First-principles data

Formula & Symmetry & Case & Method & Mean distance to the nearest neighbour [Å] & Distance between the film's outermost nuclei [Å] & Shortest distance between two atoms [Å] \\
\hline
In$_2$AlAs$_3$(11-20) surface & P3m1 & 6.4 Å slab & PBE & 2.565 & 4.921 & 2.448 \\